First-principles data

SrNb2S6 (C2/m, no. 12); PBEsol (remark: doubtful); mean electronic relative permittivity 9.574; long-wavelength refractive index (mean over directions) 3.094
Cs2LiTlCl6 (Fm-3m, no. 225); PBEsol+D3(BJ); mean electronic relative permittivity 3.487; long-wavelength refractive index (mean over directions) 1.867; birefringence (extraordinary less ordinary index) 0.000
Cs3RbPd2Se4 (C2); r2SCAN (remark: doubtful: the k-mesh, or the interpolation on it, may be too coarse); mean electronic relative permittivity 5.772
TeSeO6 (R32), 2 + 2 superlattice; PBEsol (remark: doubtful); mean electronic relative permittivity 6.564; mean lattice thermal conductivity at 300 K 26.24 W/(m K); lattice thermal conductivity across the c axis at 300 K 22.20 W/(m K); lattice thermal conductivity along the c axis at 300 K 34.31 W/(m K); mean lattice thermal conductivity at 300 K with a single isotope of each element 26.82 W/(m K); long-wavelength refractive index (mean over directions) 2.562